Calculated properties

[r2SCAN] La3PdN [No. 62]: g(E_F) = 0.86 per eV per atom
[r2SCAN] CaAu2Zn3 [No. 12]: g(E_F) = 0.29 per eV per atom
[r2SCAN] Ag5Se2S [No. 44]: g(E_F) = 0.49 per eV per atom
[r2SCAN] NbRh5 [No. 65]: g(E_F) = 0.73 per eV per atom
[r2SCAN] Ba4PdAu [No. 123]: g(E_F) = 0.63 per eV per atom
[r2SCAN] Rh3CuB2 [Ibam]: g(E_F) = 0.44 per eV per atom
[r2SCAN] Ba3AgAu [No. 62]: g(E_F) = 0.76 per eV per atom
[r2SCAN] LaRh2Si2 [No. 139]: g(E_F) = 0.50 per eV per atom
[r2SCAN] MoNi5Cu2 [I4/mmm]: g(E_F) = 0.95 per eV per atom
[r2SCAN] MgPt2Si2 [No. 12]: g(E_F) = 0.26 per eV per atom
[r2SCAN] Y6Rh2Sn [No. 71]: g(E_F) = 0.66 per eV per atom
[r2SCAN] NbRhAs2 [No. 62]: g(E_F) = 0.43 per eV per atom
[r2SCAN] Fe2AlSi [No. 123]: g(E_F) = 0.65 per eV per atom
[r2SCAN] Am2Pd3AuSi4 [No. 115]: g(E_F) = 0.61 per eV per atom
[r2SCAN] Pd2CuAg [No. 123]: g(E_F) = 0.45 per eV per atom
[r2SCAN] PdAg4Au7 [P-1]: g(E_F) = 0.25 per eV per atom
[r2SCAN] MgNiRh4Al2 [No. 123]: g(E_F) = 0.28 per eV per atom
[r2SCAN] CoGaRhS4 [No. 91]: g(E_F) = 0.26 per eV per atom
[r2SCAN+rVV10] Tl3Pu2HfSe6 [No. 12]: g(E_F) = 0.59 per eV per atom
[r2SCAN+rVV10] CoTa2Se5 [No. 63]: g(E_F) = 0.24 per eV per atom
[r2SCAN] Ti6CoNi5 [No. 12]: g(E_F) = 0.75 per eV per atom
[r2SCAN] Nb2NiCu [No. 123]: g(E_F) = 0.76 per eV per atom
[r2SCAN] Hf3RhC [Cmcm]: g(E_F) = 0.91 per eV per atom
[r2SCAN] MgSc2Hf3N6 [No. 12]: g(E_F) = 0.18 per eV per atom
[r2SCAN] Ca2LaPt9 [R-3m]: g(E_F) = 0.59 per eV per atom
[r2SCAN] Ba2AcRhO6 [No. 12]: g(E_F) = 0.32 per eV per atom
[r2SCAN] Ca2Zn2Ge [C2/m]: g(E_F) = 0.29 per eV per atom
[r2SCAN] V3Rh2 [No. 139]: g(E_F) = 1.11 per eV per atom
[r2SCAN] Pd2Sn4Sb [No. 166]: g(E_F) = 0.48 per eV per atom
[r2SCAN] SrPdAgSn2 [No. 119]: g(E_F) = 0.44 per eV per atom
[r2SCAN] VAlAsO [No. 129]: g(E_F) = 0.38 per eV per atom
[r2SCAN] NbRhPtCu [No. 119]: g(E_F) = 0.41 per eV per atom